Calculated properties

According to r²SCAN, Mg4SrZn in Pmma has a total magnetic moment per atom of 0.00 μB per atom.
According to r²SCAN, Co2Er2Sn in Cmmm (remark: 4f moments left out) has a total magnetic moment per atom of 0.00 μB per atom.
According to r²SCAN, NiGe (nickel germanide) in Pm-3m has a total magnetic moment per atom of 0.00 μB per atom.
At the r2SCAN+rVV10 level, EuO4Sb in P2_1/c (remark: the magnetic order is undecided) shows a total magnetic moment per atom of 1.00 μB per atom.
At the PBE0 level, Hf7LiO16Sr in P1 (remark: the magnetic order is undecided) shows a total magnetic moment per atom of 0.04 μB per atom.
At the PBEsol level, AgAlV in P4/nmm shows a total magnetic moment per atom of 0.00 μB per atom.
At the HSE06+D3 level, CdIn4Sb4Se in Imm2 shows a total magnetic moment per atom of 0.00 μB per atom.
At the HSE06 level, La3O6Tl in Ia-3 shows a total magnetic moment per atom of 0.00 μB per atom.
According to r²SCAN, Mn3Sn2 in Pnma (remark: the magnetic order is undecided) has a total magnetic moment per atom of 2.12 μB per atom.
At the r²SCAN level, LiMoO6P in Pna2_1 shows a total magnetic moment per atom of 0.00 μB per atom.
According to r²SCAN, S4Sc4Se in I4/m has a total magnetic moment per atom of 0.00 μB per atom.
At the HSE06+D3 level, Al4CdSSb4 in I-4 shows a total magnetic moment per atom of 0.00 μB per atom.
At the r²SCAN level, Al3La2 in Cmce shows a total magnetic moment per atom of 0.00 μB per atom.
According to r²SCAN, Ge32PoSe31 in Pm-3m has a total magnetic moment per atom of 0.00 μB per atom.
According to r²SCAN, CuLi3O2 in Ibam has a total magnetic moment per atom of 0.00 μB per atom.
According to r²SCAN, LiNb8Rh23 in P4/mmm has a total magnetic moment per atom of 0.00 μB per atom.
At the r²SCAN level, AuGaMg in P-62m shows a total magnetic moment per atom of 0.00 μB per atom.
According to r²SCAN, Y3AsSe2 in Immm has a total magnetic moment per atom of 0.00 μB per atom.
According to r²SCAN, CoLi8Mg7O16Rb8 in Cm (remark: the magnetic order is undecided) has a total magnetic moment per atom of 0.07 μB per atom.
At the r2SCAN+rVV10 level, Ag2MgSr in P6_3/mmc shows a total magnetic moment per atom of 0.00 μB per atom.
At the r2SCAN+rVV10 level, Cd7InNa12 in R-3 shows a total magnetic moment per atom of 0.00 μB per atom.
According to r2SCANh, Ca15Ge16N32Sr in I-4 has a total magnetic moment per atom of 0.00 μB per atom.
At the r2SCAN+rVV10 level, AsCa2I in R-3m shows a total magnetic moment per atom of 0.00 μB per atom.
According to r²SCAN, MgY3Zn4 in R-3m has a total magnetic moment per atom of 0.00 μB per atom.
According to r²SCAN, CdGeN2 (cadmium germanium nitride) in I-42d has a total magnetic moment per atom of 0.00 μB per atom.
According to HSE06+D3, Bi2OSe2 in P4/nmm has a total magnetic moment per atom of 0.00 μB per atom.
At the HSE06 level, Ba2O6SnZr in Fm-3m shows a total magnetic moment per atom of 0.00 μB per atom.
According to r2SCAN+rVV10, BiAs2S4 in P1 has a total magnetic moment per atom of 0.00 μB per atom.
According to r2SCAN+rVV10, Sc4BiS2 in Pnma (remark: the magnetic order is undecided) has a total magnetic moment per atom of 0.07 μB per atom.
According to r²SCAN, ZrMoN in P4/nmm has a total magnetic moment per atom of 0.00 μB per atom.
According to HSEsol, Cs7YbHg4Ge4Te16 in P1 has a total magnetic moment per atom of 0.00 μB per atom.
According to r²SCAN, Ca3In4Y in P4/mmm has a total magnetic moment per atom of 0.00 μB per atom.